amorphous Si3N4 surface with 4.3 NH2 nm⁻² and 4.3 NH nm⁻², inhibitor layer of butyltrihydroxysilane (bound by Si(nBu)(OH)3 + NH2* → SiC4H11O3* + NH3), supercell area 1.16 nm², surface density 0.9 molecules per nm²
functional: r2SCAN+rVV10
remark: one patch of a glass that a learned potential made; the slab has a lower form
mean length of the O-Si bonds to the surface: 1.65 Å
mean Bader charge of a molecule's largest adsorbed fragment: -0.92 e
change in the cell's dipole moment from the uninhibited surface (positive if its positive end points outward): -0.35 e Å

methylated amorphous SiO2 (a model of SiOCH), with 2.8 Si-CH3 and 1.4 OH per nm², full inhibitor layer of acetylacetone (enol) (bound by Hacac + OH* → C5H7O2* + H2O), 1.45 nm² cell, 0.7 molecules per nm²
functional: r2SCAN+rVV10
remark: another form might fill its gaps; one patch of a glass that a learned potential made; the slab may have a lower form; this layer may not form
mean length of the O-Si bonds to the surface: 1.80 Å
mean Bader charge of a molecule's largest adsorbed fragment: -0.82 e
change in the cell's dipole moment from the uninhibited surface (positive if its positive end points outward): 0.59 e Å